Q: What does r2SCAN meta-GGA give for migration of the Re_Mo–V_Mo pair in bcc Mo (path: the lowest for long-range travel)?
A: The migration energy barrier is 1.74 eV.

Q: What does DD-PBE0 give for diffusion of the interstitial H along the Σ7 (321)[-111] symmetric tilt grain boundary in diamond-cubic Si (charge +1) (remark: not checked against measurements; no finite-size charge correction)?
A: The migration barrier along [-111] is 0.90 eV, the migration barrier along [1-45] is 0.94 eV and the lowest-direction migration energy relative to bulk is 0.44 eV.

Q: What does r2SCAN meta-GGA give for Cl interstitial migration in bixbyite In2O3 (path: the lowest for long-range travel, charge +1) (remark: not checked against measurements)?
A: The migration energy barrier is 1.41 eV.

Q: What does PBEsol on r2SCAN geometries give for W interstitial migration in Ti3SiC2 (#194) (remark: not checked against measurements)?
A: The Em in the (001) plane is 0.53 eV and the highest saddle-point energy along the W diffusion path relative to bulk W is 3.35 eV.

Task: estimate the r2SCAN meta-GGA result for Co diffusion via vacancies in WC (#187) (on C's site, paired with a vacancy of C) (remark: not checked against measurements; activation energies built on it missed their lab check).
Answer: Em in the (001) plane 3.58 eV, upper bound on the migration barrier for three-dimensional diffusion 4.81 eV and energy of the highest solute–vacancy exchange transition state above the lowest-energy solute–vacancy pair 3.58 eV

Task: estimate the optB86b-vdW on r2SCAN geometries result for Ru diffusion via vacancies in Re (#194) (on Re's site, paired with a vacancy of Re) (remark: not checked against measurements).
Answer: Em (3D) 1.91 eV, energy of the highest solute–vacancy exchange transition state above the lowest-energy solute–vacancy pair 1.91 eV and solute–vacancy binding energy (positive = attractive) 0.03 eV

Task: estimate the RPBE result for Ta migration by the vacancy mechanism in C54 TiSi2 (Fddd) (path: the lowest for long-range travel, on Ti's site, paired with a vacancy of Ti) (remark: not checked against measurements).
Answer: migration energy barrier 4.64 eV

Q: What does DFT (PBEsol) give for the self-adatom on the (110) surface of face-centered cubic copper (ideal cut) (remark: the same calculation in r2SCAN missed its lab check)?
A: The migration barrier along [-110] is 0.32 eV, the overall activation energy of [-110]-direction diffusion (formation and migration combined) is 0.73 eV, the migration energy barrier transverse to [-110] is 0.37 eV and the defect formation energy plus migration barrier across [-110] is 0.78 eV.

Task: estimate the RPBE on r2SCAN geometries result for Ag diffusion via vacancies in TiN (#225) (on N's site, paired with a vacancy of N) (remark: not checked against measurements; activation energies built on it missed their lab check).
Answer: Em (3D) 3.15 eV and energy of the highest solute–vacancy exchange transition state above the lowest-energy solute–vacancy pair 1.80 eV

Task: estimate the RPBE result for the Ca adatom on Ca-terminated I4/mmm Al4Ca(001) (ideal cut, lowest-energy termination) (remark: the same calculation in r2SCAN missed its lab check on pure metals' adatoms; uses lower magnetic states in which it wasn't relaxed; this ideal face wouldn't be stable in equilibrium).
Answer: migration energy barrier 0.27 eV and Ea of diffusion, formation energy included, stoichiometric crystal at 300 °C 2.77 eV

Task: estimate the HSE06 hybrid DFT result for Ca migration by the vacancy mechanism in wurtzite GaN (P63mc) (path: the lowest for long-range travel within one plane, on Ga's site, paired with a vacancy of Ga, charge -4) (remark: the pair may not be bound; not checked against measurements).
Answer: migration energy barrier 2.25 eV

Task: estimate the r2SCAN meta-GGA result for an adatom of nickel on the Ni–Si-terminated (010) facet of NiSi in the MnP structure (ideal cut) (remark: this method missed its lab check on pure metals' adatoms; its lowest form is Si vacancy plus Si on Ni's site plus 2 × Ni adatom; this ideal face wouldn't be stable in equilibrium).
Answer: migration barrier along [100] 0.87 eV, E‡ for migration parallel to [100], relative to the unreconstructed defect configuration 0.74 eV, migration energy barrier transverse to [100] 1.20 eV and transition-state energy relative to the unreconstructed defect for migration perpendicular to [100] 1.07 eV

Q: What does r2SCAN meta-GGA give for diffusion of the Al self-interstitial along the Σ7 (321)[-111] symmetric tilt grain boundary in CsCl-type NiAl (remark: not checked against measurements)?
A: The migration barrier along [-111] is 1.01 eV.

Q: What does DFT (PBEsol) give for N interstitial migration in 3C-SiC (path: the lowest for long-range travel, charge 0) (remark: not checked against measurements)?
A: The migration energy barrier is 1.60 eV.

Q: What does HSE06 hybrid DFT give for Ti interstitial migration in HfSiO4 (#141) (path: the lowest for long-range travel along one line, charge +2) (remark: not checked against measurements)?
A: The migration energy barrier is 0.29 eV and the activation volume for migration (positive when the barrier increases with pressure) is 1.0 Å3.

Q: What does DFT (PBEsol) give for the iridium vacancy on the Ir/Si-terminated (010) face of IrSi in the MnP structure (ideal cut) (remark: the same calculation in r2SCAN missed its lab check on pure metals' adatoms; the perfect crystal would probably distort at 0 K; a lower path may exist; this ideal face wouldn't be stable in equilibrium; the crystal distorts easily, so it may depend on the cell)?
A: The migration barrier along [100] is 1.25 eV and the migration energy barrier transverse to [100] is 2.62 eV.

Q: What does PBEsol on r2SCAN geometries give for Au diffusion via vacancies in Ti5Si3 (#193) (on Ti's site, paired with a vacancy of Ti) (remark: not checked against measurements; activation energies built on it missed their lab check)?
A: The migration energy along [001] is 2.74 eV, the upper bound on the migration barrier for three-dimensional diffusion is 3.15 eV and the energy of the highest solute–vacancy exchange transition state above the lowest-energy solute–vacancy pair is 1.31 eV.

Q: What does RPBE give for molybdenum-on-silicon-site plus silicon monovacancy pair in Mo5Si3 (#140) (remark: the same calculation in r2SCAN missed its lab check on diffusion in compounds)?
A: The c-axis migration barrier is 3.46 eV, the c-axis diffusion activation energy Q, E_f + Em, stoichiometric composition at 300 °C is 5.74 eV and the migration barrier along the c axis relative to the lowest metastable state on the path is 2.82 eV.

Q: What does DFT (PBEsol) give for Ca migration by the interstitial mechanism in zinc-blende SiGe (F-43m) (an ordered alloy, path: the lowest for long-range travel, charge +2) (remark: not checked against measurements)?
A: The migration energy barrier is 1.47 eV, the activation volume for migration (positive when the barrier increases with pressure) is 4.6 Å3, the rate of change of the diffusion barrier with equibiaxial tensile strain in the (001) plane is -29 meV/%, the min. dE_m/dε over orientations (uniaxial stress ∥ [110], tensile ε > 0) is -65 meV/% and the upper limit over orientations of the slope of hopping barrier versus tensile strain, uniaxial loading along [110] is 38 meV/%.

Q: What does DFT (PBEsol) give for H migration by the interstitial mechanism in Al (Fm-3m) (path: the lowest for long-range travel)?
A: The migration energy barrier is 0.17 eV.

Q: What does RPBE on r2SCAN geometries give for Si diffusion via vacancies in HfN (#225) (on Hf's site, paired with a vacancy of Hf) (remark: not checked against measurements; activation energies built on it missed their lab check)?
A: The Em (3D) is 3.79 eV and the energy of the highest solute–vacancy exchange transition state above the lowest-energy solute–vacancy pair is 0.42 eV.

Task: estimate the RPBE on r2SCAN geometries result for Cu diffusion via vacancies in TaSi2 (#180) (on Si's site, paired with a vacancy of Si) (remark: not checked against measurements; activation energies built on it missed their lab check).
Answer: Em (3D) 0.96 eV and energy of the highest solute–vacancy exchange transition state above the lowest-energy solute–vacancy pair 0.96 eV

Q: What does DFT (PBEsol) give for H interstitial migration in wurtzite BeO (path: the lowest for long-range travel within one plane, charge +1) (remark: not checked against measurements)?
A: The migration energy barrier is 0.56 eV.

Task: estimate the r2SCAN meta-GGA result for Si vacancy in CaSi2 (R-3m) (remark: this method missed its lab check on diffusion in compounds).
Answer: Em in the basal plane 0.36 eV and sum of defect formation energy and basal-plane migration barrier, stoichiometric crystal at 300 °C 1.35 eV